{"compound": "B2 iron monosilicide", "system": "under biaxial strain of -2% in the (111) plane", "method": "PBEsol", "density of states within about 0.2 eV of the Fermi level [states/eV per atom]": 0.331, "mean Fermi velocity [10⁵ m/s]": 1.662, "energy relative to the unstrained cell [meV/atom]": 10.53, "mean in-plane stress, positive in tension [GPa]": -8.829}
{"compound": "Ag₂SrP₄", "space_group": "#139", "method": "r²SCAN", "density of states within about 0.2 eV of the Fermi level [states/eV per atom]": 0.340}
{"compound": "LaTi2Ir2", "space_group": "I4/mmm", "method": "vdW-DF2", "density of states within about 0.2 eV of the Fermi level [states/eV per atom]": 1.036}
{"compound": "Zn₂NiCoZr₂Sc₂", "space_group": "#107", "system": "8 GPa", "method": "r²SCAN", "remark": "doubtful: the average over energy may be far from the value at the Fermi level itself, and can even change the other way", "density of states within about 0.2 eV of the Fermi level [states/eV per atom]": 0.750}
{"compound": "L12 Rh₃Zr", "system": "under biaxial strain of +3.6% in the (111) plane", "method": "HSE06", "density of states within about 0.2 eV of the Fermi level [states/eV per atom]": 0.600, "mean Fermi velocity [10⁵ m/s]": 5.884, "energy relative to the unstrained cell [meV/atom]": 52.85, "mean in-plane stress, positive in tension [GPa]": 14.46}
{"compound": "B19 PdTi", "space_group": "#51", "system": "biaxially strained by +2.4% in the (100) plane, cell otherwise fixed", "method": "r2SCAN+rVV10", "density of states within about 0.2 eV of the Fermi level [states/eV per atom]": 1.067, "mean Fermi velocity [10⁵ m/s]": 3.047}
{"compound": "Sn₂VS₃Se₃", "space_group": "#146", "system": "under biaxial strain of +2.4% in the (0001) plane", "method": "rev-vdW-DF2", "density of states within about 0.2 eV of the Fermi level [states/eV per atom]": 0.325, "energy relative to the unstrained cell [meV/atom]": 8.970, "mean in-plane stress, positive in tension [GPa]": 2.456}
{"compound": "Mo₂Zr₂CN", "space_group": "#10", "method": "PBEsol", "density of states within about 0.2 eV of the Fermi level [states/eV per atom]": 0.440, "shear modulus (Hill average) [GPa]": 106.9, "Young's modulus (Hill average) [GPa]": 274.6, "Drude plasma energy (mean over directions) [eV]": 3.717, "resistivity times mean free path, ρλ (mean over directions) [10⁻¹⁶ Ω m²]": 15.90, "Poisson's ratio (Hill average)": 0.285}
{"compound": "Pt2CuAl2", "space_group": "P3m1", "method": "HSE06", "density of states within about 0.2 eV of the Fermi level [states/eV per atom]": 0.404}
{"compound": "AlWTi", "space_group": "#107", "method": "r2SCAN+SOC", "density of states within about 0.2 eV of the Fermi level [states/eV per atom]": 0.925, "mean Fermi velocity [10⁵ m/s]": 2.483}
{"compound": "Sc₂PC", "space_group": "#166", "system": "fixed Sc₂PO cell", "method": "HSE06", "density of states within about 0.2 eV of the Fermi level [states/eV per atom]": 0.430, "mean Fermi velocity [10⁵ m/s]": 5.879}
{"compound": "SnRh₇", "space_group": "#225", "method": "r²SCAN", "remark": "doubtful", "density of states within about 0.2 eV of the Fermi level [states/eV per atom]": 0.932}
{"compound": "diniobium nitride (Nb₂N)", "space_group": "#166", "method": "WC", "density of states within about 0.2 eV of the Fermi level [states/eV per atom]": 0.734, "mean Fermi velocity [10⁵ m/s]": 4.011}
{"compound": "CdNi₆Ta", "space_group": "#123", "system": "fixed TaNi₆In cell", "method": "PBEsol", "density of states within about 0.2 eV of the Fermi level [states/eV per atom]": 0.879}
{"compound": "InTi₂NbB", "space_group": "#123", "system": "fixed HfTi₂InB cell", "method": "r2SCAN+SOC", "density of states within about 0.2 eV of the Fermi level [states/eV per atom]": 0.735}
{"compound": "Ni₂Ge₂STe₃", "space_group": "#160", "method": "N12", "density of states within about 0.2 eV of the Fermi level [states/eV per atom]": 0.457}